Computed values

1. La2Ti2SiO9 (C2/m), Ca substituting for La (CaLa) (19-fold site), 1 in every 4 substituted: DFT-PBEsol total magnetic moment per cell 1 μB, largest single-site spin moment (m_max) 0.384 μB
2. orthorhombic magnesium silicon nitride, Mo substituting for Mg (MoMg), 1 in every 8 substituted: DFT-r2SCAN total magnetic moment per cell 2 μB, largest single-site spin moment (m_max) 1.134 μB
3. NaPb2O6I (P21/c), N substituting for O (NO) (site 3 of 3), 1 in every 24 substituted: DFT-r2SCAN total magnetic moment per cell 1 μB, largest single-site spin moment (m_max) 0.678 μB
4. SrB2F8 (C2/m), Zn substituting for B, 1 in 8: MS0 total magnetic moment per cell 1 μB, largest single-site spin moment (m_max) 0.237 μB
5. CsVP2S7 (C2), Ge substituting for P (Ge_P), 1 in every 6 substituted: optB88-vdW total magnetic moment per cell 5 μB, largest single-site spin moment (m_max) 1.764 μB
6. Mn2CoAl (F-43m), W substituting for Co (WCo), W doping level: 25%: r2SCAN+rVV10 (remark: doubtful) total magnetic moment per cell 29 μB, largest single-site spin moment (m_max) 3.693 μB
7. silver monochloride (R3m), S substituting for Cl (SCl) (site 2 of 3), 1 in every 12 substituted: DFT (LDA) (remark: doubtful: the moment doesn't fit the electron count, so bands are partly filled on this k-mesh) total magnetic moment per cell 0.510 μB, largest single-site spin moment (m_max) 0.178 μB
8. CsBaIrH6 (F-43m), Ni substituting for Ir (NiIr), 1 in every 8 substituted: r2SCAN+rVV10 total magnetic moment per cell 1 μB, largest single-site spin moment (m_max) 0.391 μB
9. stannite Cu2HgSnTe4, Bi substituting for Sn (BiSn), 1 in every 4 substituted: sX-LDA total magnetic moment per cell 1 μB, largest single-site spin moment (m_max) 0.068 μB
10. CsMnF4 (P4/n), Ni substituting for Mn (NiMn), 1 in every 4 substituted: DFT-r2SCAN total magnetic moment per cell 13 μB, largest single-site spin moment (m_max) 3.341 μB
11. InCrBF6 (P1), O substituting for F (OF) (site 4 of 6), O doping level: 16.7%: DFT (LDA) total magnetic moment per cell 3 μB, largest single-site spin moment (m_max) 3.169 μB
12. TiMnO4 (P2/c), neutral Mn vacancy (VMn), 24 atoms/cell: PBEsol+U (remark: not the ground state) total magnetic moment per cell 5 μB, largest single-site spin moment (m_max) 2.930 μB